DFT results

inverse perovskite strontium lithium hydride by r2SCAN+rVV10 → shear modulus μ 51 GPa, modulus of elasticity 111 GPa
orthorhombic cobalt dioxide in Pnnm by r2SCAN+U → shear modulus μ 152 GPa, modulus of elasticity 378 GPa
monoclinic lithium disilicate in P2$_{1}$/c by r²SCAN → shear modulus μ 43 GPa, modulus of elasticity 102 GPa; vs measured: Li2Si2O5 (amorphous): shear modulus 30 GPa, Young's modulus 81.1 GPa
monoclinic F4 O2 Rb2 W1 in P2$_{1}$/m by r²SCAN → shear modulus μ 14 GPa, modulus of elasticity 37 GPa